| compound | space group | case | functional | computed band gap [eV] |
|---|---|---|---|---|
| FeMnNi3Pd2Pt | Pm, monoclinic | at p = 3 GPa | r2SCAN | 0.00 |
| As4Si3 | P-43m, cubic | - | GW (G0W0@PBE) | 0.75 |
| Mg2Cu3Si-type Co3GeMn2 | - | (11-20) in-plane biaxial strain of -1.5% | HSE06 | 0.00 |
| Sc4H11F | Cm | - | PBEsol | 0.00 |